Simulation summary

| Formula | Symmetry | Case | Method | Remark | Result |
|---|---|---|---|---|---|
| Pb4ZrTi3O12 | I4mm, no. 107 | mobile electrons | r2SCAN+SOC | - | highest power factor over relaxation time (300 K) 13 ×10¹⁰ W/(m K² s); highest power factor over relaxation time (600 K) 23 ×10¹⁰ W/(m K² s); highest power factor over relaxation time (900 K) 30 ×10¹⁰ W/(m K² s) |
| K2Hf3OF12 | R-3m, no. 166 | - | r²SCAN | without LO-TO splitting | highest zone-center phonon 687 cm⁻¹ |
| orthorhombic perovskite TbScO3 | - | 600 K | r²SCAN | - | frequency below which heat is carried (50%) 59 cm-1; frequency below which heat is carried (90%) 337 cm-1 |
| Pd5HgAs | P4/mmm | - | r²SCAN | - | phonon-limited resistivity at 300 K 9.3 μΩ cm |
| Ba(ClO3)2·H2O | C2/c | - | r²SCAN | - | mean phonon frequency (Ba) 90 cm-1; mean phonon frequency (H) 1657 cm-1; mean phonon frequency (Cl) 484 cm-1; mean phonon frequency (O) 409 cm-1 |
| YSi3N5 | P212121, no. 19 | mobile electrons | HSE06+SOC | - | Seebeck coefficient at 600 K (doping 1e+18 per cm³) -768 μV/K; Seebeck coefficient at 600 K (doping 1e+19 per cm³) -570 μV/K; Seebeck coefficient at 600 K (doping 1e+20 per cm³) -372 μV/K; Seebeck coefficient at 600 K (doping 1e+21 per cm³) -179 μV/K |
| CdZnGe2P4 | I-4 | - | r²SCAN | - | rms displacement along one axis at 0 K (Cd) 0.042 Å; rms displacement along one axis at 0 K (Zn) 0.047 Å; rms displacement along one axis at 0 K (Ge) 0.040 Å; rms displacement along one axis at 0 K (P) 0.048 Å |
| Cu2WTe4 | I-42m, no. 121 | - | HSE06+SOC | - | undoped conductivity over relaxation time (a, 600 K) 0.00074 ×10¹⁸ per Ω m s; undoped conductivity over relaxation time (a, 900 K) 0.034 ×10¹⁸ per Ω m s; undoped conductivity over relaxation time (c, 600 K) 0.00038 ×10¹⁸ per Ω m s; undoped conductivity over relaxation time (c, 900 K) 0.014 ×10¹⁸ per Ω m s |
| Ca4Ta2O9 | P-3c1, no. 165 | 600 K | r²SCAN | - | lattice thermal conductivity within one 100 nm grain (a) 2.3 W/(m K); lattice thermal conductivity within one 100 nm grain (b) 2.3 W/(m K); lattice thermal conductivity within one 100 nm grain (c) 2.1 W/(m K) |
| CuMnCr4S8 | F-43m | - | r²SCAN | - | rms displacement along one axis at 298 K (Cu) 0.097 Å; rms displacement along one axis at 298 K (Mn) 0.088 Å; rms displacement along one axis at 298 K (Cr) 0.081 Å; rms displacement along one axis at 298 K (S) 0.083 Å |
| 4H-BaMnO3 | - | 300 K | r2SCAN+U | - | frequency below which heat is carried (50%) 63 cm-1; frequency below which heat is carried (90%) 249 cm-1 |
| BaY2Si2O7F2 | P-1 | at 300 K | r²SCAN | - | frequency below which heat is carried in 100 nm grains (50%) 61 cm-1; frequency below which heat is carried in 100 nm grains (90%) 241 cm-1 |
| CuV(PO4)2 | P21/m | at 300 K | r²SCAN | - | frequency below which heat is carried in 100 nm grains (50%) 86 cm-1; frequency below which heat is carried in 100 nm grains (90%) 247 cm-1 |
| InSbSe2 | R-3m | holes | HSE06+SOC | - | Seebeck coefficient at 900 K (doping 1e+18 per cm³) 30 μV/K; Seebeck coefficient at 900 K (doping 1e+19 per cm³) 36 μV/K; Seebeck coefficient at 900 K (doping 1e+20 per cm³) 93 μV/K; Seebeck coefficient at 900 K (doping 1e+21 per cm³) 94 μV/K |
| D022 VAl3 | I4/mmm, no. 139 | - | r²SCAN | - | thermal expansion at 300 K (a) 8.6 ppm/K; thermal expansion at 300 K (b) 8.6 ppm/K; thermal expansion at 300 K (c) 10.7 ppm/K |
| pyrochlore Gd2Hf2O7 | - | - | r²SCAN | - | magnetic moment 0.00 μB per atom |